Computed values

DFT-r2SCAN gives a neutral phosphorus-site vacancy (V_P) (site 1 of 8) in Ga7AlP8 (R3m) (48-atom cell) an average nearest-neighbor outward relaxation at the defect site of -0.196 Å and a largest displacement of a host atom of 0.308 Å.